Compound; Case; Method; Remark; Segregation energy from its most stable site in bulk Rh (negative if bound) [eV]
Y diffusion along the Σ11 (113)[1-10] symmetric tilt grain boundary in fcc Rh; -; DFT (PBEsol); the same calculation in r2SCAN missed its lab check; -0.63
Ir diffusion along the Rh(111)/Ti-terminated TiN(111) coincidence interface; 16:13 supercell match, relative rotation 13.9°, with the strain (-0.4% and -0.4%) applied to TiN; DFT (PBEsol); "the same calculation in r2SCAN missed its lab check; an idealized interface; metastable, as the host can rebuild around the defect"; -0.04